La3AgGeS7 (P63) / r²SCAN shifted to the HSE06 gap / long-wavelength index of refraction: 2.55 / electronic part of the relative permittivity (ε_el): 6.53 / 589 nm refractive index: 2.72 / static electronic birefringence: 0.027 / refractive-index anisotropy at 589 nm: 0.034 / reciprocal dispersive power: 12
Pb2HfS4 (Pbam) / r²SCAN+rVV10 shifted to the HSE06 gap / long-wavelength index of refraction: 3.04 / electronic part of the relative permittivity (ε_el): 9.24 / 589 nm refractive index: 3.55 / static electronic birefringence: 0.258 / refractive-index anisotropy at 589 nm: 0.552 / optical absorption edge at 1 μm⁻¹ (direct transitions only): 1.98 eV
MnH2P4O12 (P21/c, #14) / r²SCAN+U shifted to the HSE06 gap / long-wavelength index of refraction: 1.58 / electronic part of the relative permittivity (ε_el): 2.49 / 589 nm refractive index: 1.59 / static electronic birefringence: 0.047 / refractive-index anisotropy at 589 nm: 0.048 / reciprocal dispersive power: 78
PbReO4F (C2/m, #12) / r²SCAN+rVV10 shifted to the HSE06 gap / long-wavelength index of refraction: 1.88 / electronic part of the relative permittivity (ε_el): 3.55 / 589 nm refractive index: 1.94 / static electronic birefringence: 0.027 / refractive-index anisotropy at 589 nm: 0.030 / reciprocal dispersive power: 24
KTl2LuF6 (I4/m, #87) / r²SCAN shifted to the HSE06 gap / long-wavelength index of refraction: 1.66 / electronic part of the relative permittivity (ε_el): 2.77 / 589 nm refractive index: 1.69 / static electronic birefringence: 0.004 / refractive-index anisotropy at 589 nm: 0.002 / reciprocal dispersive power: 38
C8H6Cd2I4N4 (P21/c) / r²SCAN+rVV10 shifted to the HSE06 gap / long-wavelength index of refraction: 2.07 / electronic part of the relative permittivity (ε_el): 4.27 / 589 nm refractive index: 2.19 / static electronic birefringence: 0.131 / refractive-index anisotropy at 589 nm: 0.165 / optical absorption edge at 1 μm⁻¹ (direct transitions only): 2.39 eV
Na6CdSi2 (C2/m, #12) / r²SCAN shifted to the HSE06 gap / long-wavelength index of refraction: 4.03 / electronic part of the relative permittivity (ε_el): 16.2 / 589 nm refractive index: 2.78 / static electronic birefringence: 1.197 / refractive-index anisotropy at 589 nm: 0.328 / optical absorption edge at 1 μm⁻¹ (direct transitions only): 0.74 eV
Na2(BF4)F (I41/amd, #141) / r²SCAN shifted to the HSE06 gap / long-wavelength index of refraction: 1.29 / electronic part of the relative permittivity (ε_el): 1.67 / 589 nm refractive index: 1.29 / static electronic birefringence: 0.008 / refractive-index anisotropy at 589 nm: 0.008 / reciprocal dispersive power: 130
C13H15Cl2NO2 (P-1, #2) / r²SCAN+rVV10 shifted to the HSE06 gap / long-wavelength index of refraction: 1.90 / electronic part of the relative permittivity (ε_el): 3.61 / 589 nm refractive index: 2.08 / static electronic birefringence: 0.732 / refractive-index anisotropy at 589 nm: 1.077 / optical absorption edge at 1 μm⁻¹ (direct transitions only): 2.68 eV
RbMgCoCl5 (C2/c, #15) / r²SCAN+U+rVV10 shifted to the HSE06 gap / long-wavelength index of refraction: 1.67 / electronic part of the relative permittivity (ε_el): 2.80 / 589 nm refractive index: 1.70 / static electronic birefringence: 0.022 / refractive-index anisotropy at 589 nm: 0.025 / reciprocal dispersive power: 43
Cs3K2AuSb2 (R-3m) / r²SCAN+rVV10 shifted to the HSE06 gap / long-wavelength index of refraction: 2.57 / electronic part of the relative permittivity (ε_el): 6.60 / 589 nm refractive index: 3.30 / static electronic birefringence: 0.468 / refractive-index anisotropy at 589 nm: 0.991 / optical absorption edge at 1 μm⁻¹ (direct transitions only): 2.01 eV
Na3Th(CO3)4 (R32, #155) / r²SCAN shifted to the HSE06 gap / long-wavelength index of refraction: 1.72 / electronic part of the relative permittivity (ε_el): 2.95 / 589 nm refractive index: 2.14 / static electronic birefringence: 0.317 / refractive-index anisotropy at 589 nm: 0.903 / optical absorption edge at 1 μm⁻¹ (direct transitions only): 2.06 eV